Simulation summary

CuAgHgSiSe2Te2 in Aem2 | r2SCAN meta-GGA | calculated density: 6.277 g cm⁻³ | mean nearest-neighbour distance: 2.485 angstrom | a-axis lattice constant: 8.774 angstrom | cell parameter along the b axis: 8.653 angstrom | c lattice constant: 11.34 angstrom | average distance from Cu to its 4 nearest neighbors: 2.510 angstrom
cubic Mg2Si (dimagnesium silicide) in Fm-3m, no. 225, nickel incorporated on the magnesium sublattice, 1 in 16 | GAM (remark: doubtful) | net μ_spin per cell: 0.296 μB | highest spin moment of any atom: 0.117 μB
SnGe4C in Cm, (010) surface, 7.6 Å film | HSE06 hybrid DFT (remark: doubtful: it includes the strain energy of another functional's geometry) | surface energy γ: 0.8 J/m^2
tetragonal CaSiN2 (calcium silicon nitride) in I-42d, no. 122, (110) face, 5.5 Å film | PET-OMat-S (machine-learned potential) | surface energy γ: 1.4 J/m^2
A15 wolfram, arsenic substitutional (14-fold site), 1 in 32 | DFT (PBEsol) | mean density of states in a window of roughly ±0.4 eV centred on EF: 0.478 states/eV per atom
Fr2AlSb2 in C2/c, Pb substituting for Al, 1 in 6 | HSE06 hybrid DFT | ΔE_sub: 0.3 eV
monoclinic S7 Se1 Sn2 Zr2 in Pm, no. 6, nanosheet, 2 layers | HSE06+D3 | mean nearest-neighbour distance: 2.548 angstrom | geometric thickness (center to center of the outermost atoms): 9.223 angstrom | avg. interlayer spacing: 6.165 angstrom
tetragonal Ag1 Al6 in I4/mmm, no. 139, neutral aluminum monovacancy (site 1 of 3), 35-atom cell | MS-PBEl (remark: doubtful) | mean density of states in a window of roughly ±0.4 eV centred on EF: 0.327 states/eV per atom
tetragonal Al5 Ir4 Nb1 in P4/mmm, no. 123, cadmium incorporated on the aluminum sublattice (site 3 of 3), 1 in 20 | HSE06 hybrid DFT | ΔE_sub: 2.9 eV
(110)-oriented orthorhombic Cs1 Fe2 Se3 surface in Cmcm, no. 63, 22.1 Å film | HSE06 hybrid DFT | mean density of states in a window of roughly ±0.2 eV centred on EF: 0.253 states/eV per atom | electron spin polarization in an energy window around EF: 99.38 % | highest spin moment of any atom: 2.630 μB
(11-20)-oriented trigonal Ba1 Bi1 H1 Mg1 surface in P3m1, no. 156, 12.0 Å film | MS-PBEl (remark: doubtful: it includes the strain energy of another functional's geometry) | surface energy γ: 0.5 J/m^2
cubic Al1 Ga1 O2 Sr6 in Fm-3m, no. 225 | r2SCAN meta-GGA | E_form: -1.3 eV atom⁻¹
(010)-oriented monoclinic Cd2 Hg1 Se1 Te2 surface in Cm, no. 8, 9.0 Å film | DFT (PBEsol) | valence band maximum below the vacuum level: 5.3 eV
tetragonal Au2 Cu1 Pd5 in I4/mmm, no. 139, silver incorporated on the palladium sublattice (next to 4 Au and 8 Pd), 1 in 20 | r2SCAN meta-GGA | mean density of states in a window of roughly ±0.4 eV centred on EF: 0.900 states/eV per atom
HfTiSi2O8 in Cm, neutral O vacancy (site 3 of 8), 36-atom cell | r2SCAN meta-GGA | maximum displacement of a host atom from its unrelaxed position: 0.355 angstrom
orthorhombic Cu1 Ni1 Ru1 W1 in Pmmm, no. 47 | DFT (PBEsol) | average volume per atom: 13 Å³/atom
orthorhombic Mo2 Ta1 Ti1 in Cmcm, no. 63 | TM | mean density of states in a window of roughly ±0.2 eV centred on EF: 1.290 states/eV per atom
Ba2HoTaO6 in Fm-3m, (110) surface, 5.9 Å film | r2SCAN meta-GGA | surface energy γ: 1.4 J/m^2
(100)-oriented orthorhombic Ba1 Ni1 O2 surface in Cmcm, no. 63, 8.4 Å film | GAM | electron work function: 3.4 eV
monoclinic As12 Ga13 Pb2 Sb3 in Cm, no. 8, far pair | DFT (PBEsol) | a-axis lattice constant: 7.233 angstrom | cell parameter along the b axis: 12.54 angstrom | c lattice constant: 17.00 angstrom | minimum distance between the two lead atoms: 6.901 angstrom
Hf5NbIn2 in C2/m, Mg substituting for In, 1 in 8 | BEEF-vdW (remark: doubtful: it includes the strain energy of another functional's geometry) | ΔE_sub: 0.3 eV
hexagonal Au1 C2 Si1 V4 in P-6m2, no. 187, neutral carbon antisite on the silicon site, 32-atom cell, from the pure elements | r2SCAN+SOC | energy of formation: 2.6 eV
monoclinic Ir1 Ni5 in C2/m, no. 12 | MACE-MPA-0 (machine-learned potential) | average volume per atom: 12 Å³/atom
(100)-oriented tetragonal Co1 Ga1 Ge1 surface in P4/nmm, no. 129, 5.9 Å film | DFT (PBEsol) | electron work function: 4.9 eV